clean AlN(11-20), neutral Sc atom on Al's site, 1.07 nm² cell; RPBE//r2SCAN+rVV10 (remark: r2SCAN+rVV10 missed its lab check); segregation energy to the outermost atomic layer referenced to the fifth, negative if favourable -1.25 eV; segregation energy from the fifth atomic layer to the second atomic layer (negative if favourable) -0.13 eV; E_seg (layer 5 → layer 3), negative if favourable -0.08 eV; segregation energy from the fifth atomic layer to the fourth atomic layer (negative if favourable) 0.02 eV
reaction Co(EtCp)2* → Co(EtCp)* + (EtCp)* on Si-terminated CoSi2(111) precovered with 5.4 Cl per nm², 1.49 nm² cell; optB88-vdW//rev-vdW-DF2 (remark: the same calculation in rev-vdW-DF2 missed its lab check on clean surfaces' barriers; includes a transfer of charge that depends on the cell, and is probably overstated; the saddle has no imaginary mode on a rigid slab; DFT didn't follow the whole path; the saddle is mainly another motion than the bond's breaking); transition-state energy relative to the adsorbed reactant 2.83 eV